First-principles data

formula & symmetry & theory & calculated DD-RSH-CAM minimum direct gap minus fundamental gap [eV] \\
\hline
monoclinic GeSi$_{2}$O$_{6}$ & C2/c, no. 15 & DD-RSH-CAM with spin-orbit coupling & 0.16 \\
monoclinic In$_{4}$Sb$_{2}$S$_{9}$ & P2$_{1}$/m, no. 11 & DD-RSH-CAM with spin-orbit coupling & 0.08 \\
pyrite-type ZnSe$_{2}$ & - & DD-RSH-CAM with spin-orbit coupling & 0.27 \\
ScAl(BO3)2 & R-3 & DD-RSH-CAM & 0.37 \\
trigonal NbLiO$_{3}$ & - & DD-RSH-CAM with spin-orbit coupling & 0.10 \\
trigonal ZnBaO$_{2}$ & P3$_{1}$21, no. 152 & DD-RSH-CAM with spin-orbit coupling & 0.01 \\
Sc2Zr5O13 & R3 & DD-RSH-CAM with spin-orbit coupling & 0.01 \\
hexagonal HgRb$_{6}$S$_{4}$ & P6$_{3}$mc, no. 186 & DD-RSH-CAM with spin-orbit coupling & 0.00 \\